## AuPS4 (space group P-1), Br dopant on a S site (BrS), on the 2i (0.33, 0.97, 0.83) site
r2SCAN+rVV10 with HSE06 band edges results
free-to-bound emission linewidth at 300 K (electron capture in charge state +1): 0.37 eV

## Si, Fe interstitial defect (Fe_i)
r2SCAN with HSE06 band edges results
free-to-bound emission linewidth at 300 K (electron capture in charge state +1): 0.18 eV

## alpha-MoO3 (space group Pnma), S on O's site, site 4c at 0.23 0.25 0.03
HSE06 results
remark: further charges may be stable
luminescence band width at 300 K for capture of a hole by the defect with charge +3: 0.61 eV

## Na3AsS3 (space group P2_13), N dopant on a S site (NS)
r2SCAN with HSE06 band edges results
free-to-bound emission linewidth at 300 K (electron capture in charge state 0): 0.52 eV

## Ba2YGaTe5 (space group Cmc2_1), Fe dopant on a Ga site (FeGa)
r2SCAN+rVV10 with HSE06 band edges results
luminescence band width at 300 K for capture of a hole by the defect with charge -1: 0.26 eV

## Sr2RhSbO6 (space group P2_1/c), O vacancy defect (VO), on the 4e position, fractional coordinates 0.25, 0.72, 0.46
r2SCAN with HSE06 band edges results
remark: further charges may be stable
luminescence band width at 300 K for capture of a hole by the defect with charge -1: 0.32 eV

## WS2 (space group P-6m2), Cl on S's site, site 2h at 1/3 2/3 0.08
r2SCAN+rVV10 with HSE06 band edges results
luminescence band width at 300 K for capture of a hole by the defect with charge 0: 0.32 eV

## beta-Lu2Si2O7, Mg dopant on a Lu site (MgLu)
DD-RSH-CAM results
free-to-bound emission linewidth at 300 K (electron capture in charge state 0): 0.90 eV